First-principles data

[r2SCAN] Ir2ZrSn (space group P63/mmc): σ_abs/V for a small spherical nanoparticle in water at λ = 400–700 nm = 9.0 μm²/μm³, σ_abs/V for a small spherical nanoparticle in water at λ = 700–1350 nm = 6.9 μm²/μm³
[r2SCAN] Sr3Au2Al9 (space group Immm): σ_abs/V for a small spherical nanoparticle in water at λ = 400–700 nm = 14 μm²/μm³, σ_abs/V for a small spherical nanoparticle in water at λ = 700–1350 nm = 5.0 μm²/μm³
[r2SCAN] La3In (space group #139): σ_abs/V for a small spherical nanoparticle in water at λ = 400–700 nm = 16 μm²/μm³, σ_abs/V for a small spherical nanoparticle in water at λ = 700–1350 nm = 3.7 μm²/μm³
[r2SCAN+rVV10] PtAuTe4 (space group #12): σ_abs/V for a small spherical nanoparticle in water at λ = 400–700 nm = 17 μm²/μm³, σ_abs/V for a small spherical nanoparticle in water at λ = 700–1350 nm = 2.8 μm²/μm³
[r2SCAN] Ta5Nb2W5 (space group #12): σ_abs/V for a small spherical nanoparticle in water at λ = 400–700 nm = 12 μm²/μm³, σ_abs/V for a small spherical nanoparticle in water at λ = 700–1350 nm = 5.1 μm²/μm³
[r2SCAN] RbZn3F9 (space group #191): σ_abs/V for a small spherical nanoparticle in water at λ = 400–700 nm = 16 μm²/μm³, σ_abs/V for a small spherical nanoparticle in water at λ = 700–1350 nm = 48 μm²/μm³
[r2SCAN] V3B2 (space group #127): σ_abs/V for a small spherical nanoparticle in water at λ = 400–700 nm = 11 μm²/μm³, σ_abs/V for a small spherical nanoparticle in water at λ = 700–1350 nm = 4.4 μm²/μm³
[r2SCAN] Sc2Mg2AgAu2Zn (space group #115): σ_abs/V for a small spherical nanoparticle in water at λ = 400–700 nm = 28 μm²/μm³, σ_abs/V for a small spherical nanoparticle in water at λ = 700–1350 nm = 4.7 μm²/μm³
[r2SCAN+rVV10] Y6Sn2BiSe3 (space group C2/m): σ_abs/V for a small spherical nanoparticle in water at λ = 400–700 nm = 15 μm²/μm³, σ_abs/V for a small spherical nanoparticle in water at λ = 700–1350 nm = 7.2 μm²/μm³
[r2SCAN] LaZn (space group Pnma): σ_abs/V for a small spherical nanoparticle in water at λ = 400–700 nm = 21 μm²/μm³, σ_abs/V for a small spherical nanoparticle in water at λ = 700–1350 nm = 4.0 μm²/μm³
[r2SCAN] La4PtAl12 (space group #229): σ_abs/V for a small spherical nanoparticle in water at λ = 400–700 nm = 12 μm²/μm³, σ_abs/V for a small spherical nanoparticle in water at λ = 700–1350 nm = 4.3 μm²/μm³
[r2SCAN] ScMgCu2 (space group #123): σ_abs/V for a small spherical nanoparticle in water at λ = 400–700 nm = 25 μm²/μm³, σ_abs/V for a small spherical nanoparticle in water at λ = 700–1350 nm = 6.5 μm²/μm³